{"compound": "bare (10-10) face of GaN", "system": "C atom (in C5HF6O2; bonded to H and 2 C) of reacted hexafluoroacetylacetone (enol) (split into C5HF6O2 (on Ga and N) and H (on N)), areal coverage of 1.01 per square nanometer", "method": "r²SCAN on r²SCAN+rVV10 geometries", "remark": "other products may be lower", "Bader charge of C (ground state) [e]": 0.09, "Bader charge of C (with the core hole, counting its charge) [e]": -1.17, "adsorbate's gain of Bader electrons with the core hole (which overstates the charge transfer)": 0.26}
{"compound": "self-trapped holes (a peroxide at charge +2) in amorphous Ga-Zn oxide (Ga:Zn = 1:1)", "system": "average over sites at the VBM", "method": "r2SCAN", "remark": "a learned potential made the glass; not checked against measurements, and a related check on crystals missed", "transition level below conduction band (+2/0) [eV]": 1.95, "transition level above valence band (+2/0) [eV]": -0.24}